PBE0-D3(BJ) predicts that the gas-phase reaction Co(nacnac)3 → Co(nacnac)2 + nacnac (nacnac: N,N'-dimethyl-2,4-pentanediiminato) has a d$_{reactant}$(Co-N), leaving ligand of 1.998 Å, a total Mayer-Wiberg bond order to the leaving ligand of 0.81, a Bader charge of the leaving ligand in the reactant of -0.47 e and an unrelaxed electronic dissociation energy of 316 kJ/mol.
PBE0-D3(BJ) gives the gas-phase reaction CoCp(CO)(NMe3) → CoCp(CO) + NMe3 (remark: a ground state's spin is unsure) a d$_{reactant}$(Co-N), leaving ligand of 2.252 Å, a total Mayer-Wiberg bond order to the leaving ligand of 0.19, a relaxed force constant of the dissociating bond of 49 N/m, a Bader charge of the leaving ligand in the reactant of 0.07 e and an unrelaxed electronic dissociation energy of 74 kJ/mol.
PBE0-D3(BJ) predicts that the gas-phase reaction Co(Me-amd)3 → Co(Me-amd)2 + Me-amd (Me-amd: N,N'-dimethylacetamidinato) has a d$_{reactant}$(Co-N), leaving ligand of 1.931 Å, a total Mayer-Wiberg bond order to the leaving ligand of 0.85, a Bader charge of the leaving ligand in the reactant of -0.45 e and an unrelaxed electronic dissociation energy of 337 kJ/mol.
PBE0-D3(BJ) predicts that the gas-phase reaction Co(CO)2(NO)(NCMe) → Co(CO)2(NO) + MeCN (NCMe: acetonitrile) has a d$_{reactant}$(Co-N), leaving ligand of 1.956 Å, a total Mayer-Wiberg bond order to the leaving ligand of 0.28, a relaxed force constant of the dissociating bond of 117 N/m, a Bader charge of the leaving ligand in the reactant of 0.01 e and an unrelaxed electronic dissociation energy of 109 kJ/mol.